Computed values

optB88-vdW run on Ni2PdPt, (11-20) slab, thickness: approx. 8 Å finished: density of states within about 0.2 eV of the Fermi level = 1.621 states/eV per atom, spin polarisation near the Fermi level = -65.57 %, largest spin moment on one atom = 0.902 μB
rev-vdW-DF2 run on BiPd4Pt in C2/m, No. 12 finished: density of states within about 0.2 eV of the Fermi level = 0.682 states/eV per atom
MS-PBEl run on BiLaBa in I4/mmm, No. 139 finished: density of states within about 0.2 eV of the Fermi level = 1.114 states/eV per atom
r²SCAN run on AuIn in Cmcm, (001) surface, 6.4 Å film finished: density of states within about 0.2 eV of the Fermi level = 0.448 states/eV per atom
mBEEF run on Cu2Ag in I4/mmm, No. 139 finished: density of states within about 0.2 eV of the Fermi level = 0.275 states/eV per atom, mean Fermi velocity = 10.79 10⁵ m/s
r²SCAN run on W5V2 in C2/m, No. 12 finished: density of states within about 0.2 eV of the Fermi level = 0.417 states/eV per atom
r2SCAN+SOC run on Sc5As4Se(010) surface in Immm, No. 71, 8.1 Å thick finished: density of states within about 0.2 eV of the Fermi level = 0.267 states/eV per atom
HISS run on AlGa2Mn3(100) surface in Cmmm, No. 65, 7.6 Å thick (remark: doubtful) finished: density of states within about 0.2 eV of the Fermi level = 0.276 states/eV per atom, spin polarisation near the Fermi level = -11.69 %
HISS run on Pt3Si in C2/m, No. 12 finished: density of states within about 0.2 eV of the Fermi level = 0.125 states/eV per atom
r²SCAN run on LaHg2 in P6/mmm, (11-20) surface, 5.0 Å film finished: density of states within about 0.2 eV of the Fermi level = 1.251 states/eV per atom
PBEsol run on AuPdPt2Mg4(10-10) surface in R-3m, No. 166, 6.5 Å thick finished: density of states within about 0.2 eV of the Fermi level = 0.318 states/eV per atom
PBEsol run on SnPd4Mg5 in P4/mmm, No. 123 finished: density of states within about 0.2 eV of the Fermi level = 0.333 states/eV per atom
r²SCAN run on HfSb2 in I4/mcm, (101) surface, 4.5 Å film finished: density of states within about 0.2 eV of the Fermi level = 0.682 states/eV per atom
PBEsol run on IrNi3CuAl5 in P4mm, (110) surface, 4.1 Å film finished: density of states within about 0.2 eV of the Fermi level = 0.565 states/eV per atom
vdW-DF3-opt2 run on Sc3In2Se6, (010) film, about 12 Å thick (on the ordered crystal's own axes), with Bi for the outermost In finished: density of states within about 0.2 eV of the Fermi level = 0.324 states/eV per atom
r²SCAN run on Ag2Y3La(110) surface in P4/mmm, No. 123, 5.1 Å thick finished: density of states within about 0.2 eV of the Fermi level = 1.119 states/eV per atom